First-principles data

## OH-terminated α-cristobalite SiO<sub>2</sub>(101) with 4.9 single Si-OH groups per nm², band of the O-H stretch of weakly hydrogen-bonded OH bonded to Si (the higher in wavenumber of 2 such; 2 modes per cell) at the reacting site before the step O-H* + SiH2I2 → O-SiH2I* + HI, in-plane cell area of 1.6 nm²
PBEsol results
mean bond distance of the stretching bonds: 0.979 Å